Simulation summary

At the DFT-r2SCAN level, O6PbV2 in R3m, #160 shows an electron effective mass of 1.67 electron masses. At the r2SCAN+rVV10 level, AgIIn2Te3 in P1, #1 shows an electron effective mass of 0.19 electron masses. At the r2SCAN+rVV10 level, Ag2GaISe2 in Cc, #9 shows an electron effective mass of 0.14 electron masses. At the DFT-r2SCAN level, BaHfS2Se in Pnma, #62 shows an electron effective mass of 0.36 electron masses. At the DFT-r2SCAN level, CaMgGe2O6 in R3 shows an electron effective mass of 0.38 electron masses. At the r2SCAN+rVV10 level, CsRbPb2Br6 in I-42m shows an electron effective mass of 0.26 electron masses. At the DFT-r2SCAN level, 2H-AgAlO2 shows an electron effective mass of 0.54 electron masses. According to r2SCAN+U+rVV10, cubic perovskite Cl3MnTl has an electron effective mass of 0.44 electron masses. At the DFT-r2SCAN level, As4CdGa2Si in I-42m, #121 shows an electron effective mass of 0.07 electron masses. At the r2SCAN+rVV10 level, Br3CrIn in C2/c, #15 shows an electron effective mass of 3.31 electron masses. At the DFT-r2SCAN level, CaGeMg3N4 in Cm, #8 shows an electron effective mass of 0.27 electron masses. At the r2SCAN+rVV10 level, zincblende MgS shows an electron effective mass of 0.29 electron masses.